[r2SCAN+rVV10] α-cristobalite SiO2(101) with 4.9 single silanols per nm², reaction O-Hf(C5H5)(NMe2)2* + NH3 → O-Hf(C5H5)(NH2)(NMe2)* + HNMe2 (co-reactant's ligand exchange; following O-H* + HfCp(NMe2)3 → O-Hf(C5H5)(NMe2)2* + HNMe2; the grafted Hf is bonded to one O of the surface), 1.63 nm² cell (remark: this method missed its lab check on barriers; a higher saddle may lie on the way; a lower path may exist; other bonds change too): activation energy of the reverse reaction starting from the adsorbed products = 0.79 eV
[r2SCAN ΔSCF] amorphous indium gallium zinc oxide with an atomic ratio of In:Ga:Zn = 1:1:2, Zn atom (neighbours O at 1.89, 1.94, 2.03 and 2.22 Å; nearest metal Ga at 3.22 Å; 2.47 Å from the defect) at interstitial H (charge +1; as a hydroxyl; nearest metals In at 2.5 Å, Zn at 2.5 Å, Zn at 2.5 Å, Ga at 2.9 Å and In at 3.2 Å) (remark: not checked against measurements; a learned potential made the glass; without the cell's charged background, about 0.2 eV higher per unit of positive charge): core-electron binding energy shift ΔCEBE of Zn 2p from the Zn mean in the defect-free film = 0.59 eV